With DFT (r2SCAN), we obtain for trigonal WTiSSe3 [No. 156] a D(E) averaged from about 0.2 eV below to about 0.2 eV above EF of 0.313 states/eV per atom.

With DFT (r2SCAN), we obtain for tetragonal CuTaGe [No. 129] a D(E) averaged from about 0.2 eV below to about 0.2 eV above EF of 0.189 states/eV per atom, a Drude plasma energy ħω_p averaged over directions of 2.707 eV, an ωp (basal plane) of 2.662 eV, a ħω_p,c of 2.794 eV, an orientation-averaged ρλ product of 33.48 10⁻¹⁶ Ω m² and a resistivity–mean free path product in the basal plane of 33.38 10⁻¹⁶ Ω m².